α-cristobalite SiO₂(101) surface with 4.9 single silanols/nm², etch step (*O)3SnF + HCl(g) → (*O)2SnClF···*OH (HCl adding across the Sn-O back bond; Sn in place of the reacting Si atom), simulation cell of 1.63 nm² by RPBE//r2SCAN+rVV10 (remark: r2SCAN+rVV10 missed its lab check on barriers) => reaction barrier measured from the adsorbed initial state 0.33 eV, energy of the transition state with respect to the infinitely separated reactants 0.19 eV, ΔE‡_rev 0.72 eV
otherwise H-covered Si(001)-2×1 with unrebonded SB steps, reaction Si3H8(g) → Si2H5* + SiH3* (dissociative adsorption) at two neighbouring atoms of a step's edge (bare Si and bare Si), 4.73 nm² cell by HSE06-D3(BJ)//r2SCAN+rVV10 (remark: r2SCAN+rVV10 missed its lab check on barriers; a spin crossing wasn't calculated) => activation energy with respect to the adsorbed reactant 0.62 eV, ETS − E(separated reactants) -0.13 eV, backward reaction barrier 2.68 eV, overall kinetic barrier (largest cumulative energy climb between any state and a later one) 0.62 eV
otherwise hydrogen-covered (0001) face of 4H-SiC with bilayer steps, reaction NH2* → NH* + H* (decomposition of an adsorbed fragment; the group's H moves to a surface C atom that is two bonds from its site) at two neighbouring atoms of a step's edge (C-NH2 and bare C), A = 2.62 nm² per surface cell by HSE06-D3(BJ)//r2SCAN+rVV10 (remark: r2SCAN+rVV10 missed its lab check on barriers; the reference surface relaxed to a lower form) => ΔE‡ 1.30 eV, backward reaction barrier 1.63 eV
adsorbate-free amorphous HfO₂, reaction SiMe3(NMe2) → SiMe3* + NMe2* (SiMe3(NMe2) = (dimethylamino)trimethylsilane), A = 1.19 nm² per cell by rev-vdW-DF2//r2SCAN+rVV10 (remark: r2SCAN+rVV10 missed its lab check on barriers; a lower path may exist; one patch of a glass that a learned potential made) => energy barrier with respect to the adsorbed state 0.89 eV, energy of the transition state with respect to the separated reactants -0.65 eV
amorphous Si3N4 with 4.3 NH2 and 4.3 NH per nm², reaction N-H* + Hf(NMe2)4 → N-Hf(NMe2)3* + HNMe2 (first ligand exchange), 1.16 nm² cell by r2SCAN+rVV10 (remark: this method missed its lab check on barriers; a more strongly bound state lies off this path; its edge-sharing tetrahedra may be unusually reactive; one patch of a glass that a learned potential made) => activation energy with respect to the adsorbed reactant 0.40 eV
Ge(100)-(2×1) with two H per dimer, one on each dimer atom, reaction Ge2H6 → GeH2(GeH3)* + H*, A = 1.28 nm² per cell by rev-vdW-DF2//r2SCAN+rVV10 (remark: r2SCAN+rVV10 missed its lab check on barriers) => energy barrier with respect to the adsorbed state 1.66 eV, energy of the transition state with respect to the separated reactants 1.32 eV
Ge-terminated Si(001)-(2×1), clean apart from the reaction site, with Ge as the top atomic layer, reaction SiHCl* → SiCl* + H* (decomposition of an adsorbed fragment; the group's H moves to a surface Ge atom that is bonded to its site) bridging neighbouring atoms of two dimers in one row (Ge and Ge), A = 2.36 nm² per surface cell by HSE06-D3(BJ)//r2SCAN+rVV10 (remark: r2SCAN+rVV10 missed its lab check on barriers; a state with two lone dangling bonds may have a lower, spin-polarized form) => activation energy relative to the initial point of the path 1.03 eV, backward reaction barrier 0.82 eV
organosilicate glass (SiCOH) with CH3/Si = 1/3 (Si₃₀C₁₀O₅₅H₃₀ model), reaction Si-O + NH3 → Si-NH2 + H-O of one molecule with one Si-O bond, one bond selected for low ETS, r = 1.62 Å, CN(attacked Si) = 4 O, CN(leaving O) = 2 Si, θ(Si–O–Si) = 122° by PBE0-D3(BJ) on r2SCAN+rVV10 geometries (remark: barely checked against measurements; the glass is a bond-switching model; probably about 0.2 eV too low, to judge by coupled cluster on molecules; the starting state may be no true minimum) => energy barrier relative to the most stable pre-reaction complex at the bond 1.16 eV
a-Al₂O₃ with an OH site density of 7.2 sites/nm², reaction O-H* + Ru(EtCp)(dmpd) → O-Ru(EtCp)* + Hdmpd (Ru(EtCp)(dmpd) = (2,4-dimethylpentadienyl)(ethylcyclopentadienyl)ruthenium), A = 1.11 nm² per cell by optB88-vdW//r2SCAN+rVV10 (remark: r2SCAN+rVV10 missed its lab check on barriers; crowded by its periodic images; one patch of a glass that a learned potential made; the slab has a lower form) => energy barrier with respect to the adsorbed state 1.20 eV, energy of the transition state with respect to the separated reactants -0.23 eV
bare Cu(110), reaction HfCl4 → HfCl3* + Cl*, 1.08 nm² cell by RPBE//r2SCAN+rVV10 (remark: r2SCAN+rVV10 missed its lab check on barriers; the saddle may be that of another motion) => energy barrier with respect to the adsorbed state 0.43 eV, energy of the transition state with respect to the separated reactants 0.38 eV